First-principles data

crystal	space group	system	experimental value	method	remark	result
Mg2HgZnSe4	I-42m	(001) surface	-	DFT-r2SCAN	-	surface energy 0.55 J/m2
2H-MoS2	P63/mmc	neutral Mo vacancy, Mo-rich	-	r2SCAN+rVV10	-	defect formation energy 7.37 eV
Ca2Ni3O8	C2/m, no. 12	-	-	DFT-HSE06	-	theoretical least direct gap 2.72 eV
MnSb3	Im-3	-	-	DFT-r2SCAN	-	mean energy of a set of vacancies 1.17 eV
Sc4C3	I-43d	face: (1 1 0)	-	a search for surface states (r2SCAN)	-	theoretical part of the gap that surface states fill 0.58 eV
Hf6N5H	C2/m	no spin	-	DFT-r2SCAN	-	energy of formation -1.61 eV/atom
K3Mg2F7	I4/mmm, no. 139	-	-	r2SCAN+rVV10	-	density 3.04 g/cm³; energy above competing phases 0 meV/atom; cohesive energy 4.57 eV/atom
ZnIn2SnO6	R3, no. 146	-	-	r2SCAN+rVV10	-	energy above competing phases 34 meV/atom
CuCdAlS3	Cm, no. 8	-	-	r2SCAN+rVV10	-	density 4.09 g/cm³; energy above competing phases 26 meV/atom; cohesive energy 3.95 eV/atom
BaSm2O4	Pnma, no. 62	(001) facet	-	r2SCAN+rVV10	4f levels left out	semilocal electron affinity 1.45 eV; semilocal ionisation energy 5.08 eV
MgGeAs2	I-42d, no. 122	Cr at the Ge position (Cr_Ge)	-	r2SCAN, against HSE06's band edges	-	defect's acceptor level, above the valence-band top 0.94 eV; defect's deepest level, from the nearer band edge 0.57 eV
AgIn	Pm-3m, no. 221	-	-	DFT-r2SCAN	-	density 8.91 g/cm³; energy above competing phases 109 meV/atom; cohesive energy 2.58 eV/atom; states at Fermi level 0.36 per eV per atom
ZrBr	R-3m, no. 166	(0001) facet	-	DFT-r2SCAN	-	adsorption energy of H by r2SCAN -0.35 eV; adsorption energy of OOH by r2SCAN 5.28 eV; adsorption energy of H less that of OOH by r2SCAN -5.63 eV
antiperovskite Ca3PbO	Pm-3m, no. 221	-	-	DFT-r2SCAN	-	bulk modulus 58 GPa
Bi2Ge2S5	P-3m1, no. 164	-	-	DFT-r2SCAN	-	energy of formation -0.27 eV/atom
LiCu23Ta8Se32	P-42m, no. 111	-	-	r2SCANh	-	energy of formation -0.68 eV/atom
Zr2TaFe8Al	R3m, no. 160	-	-	DFT-r2SCAN	-	bulk modulus 150 GPa
Ni4Cu3	R-3m, no. 166	-	-	DFT-r2SCAN	-	theoretical band gap 0.00 eV
BiOS	I4/mmm, no. 139	-	-	r2SCAN+rVV10	-	volume 18.6 Å³/atom
cubic BaF2	Fm-3m	-	smallest direct gap 11.0 eV (fluorite, single crystal, Γ15-Γ1 interband transition, above exciton peak, reflection spectra), band gap 10.5 eV, density 4.9 g/cm³ (single crystal, Ce-activated)	DFT-HSE06	-	theoretical least direct gap 8.85 eV; theoretical band gap with spin-orbit coupling 8.72 eV; density 4.87 g/cm³; energy above competing phases -913 meV/atom
double perovskite Ba2NiWO6	-	(111) facet	-	DFT-r2SCAN	-	adsorption energy of whole H2O in r2SCAN -0.77 eV
Sc2ZrAg2Cd	P4/mmm, no. 123	-	-	DFT-r2SCAN	the magnetic order is undecided	largest atomic moment 0.68 μB; magnetisation 0.00 T; size of the spin polarisation at Fermi level 0.00 %; lead of parallel spins over the best other order 0.0 meV per magnetic atom
RuIr2	Immm, no. 71	(013) facet	-	DFT-r2SCAN	-	surface energy 2.63 J/m2
SmRhBi	Pnma	-	-	r2SCAN+rVV10	4f moments left out	net moment 0.00 μB/atom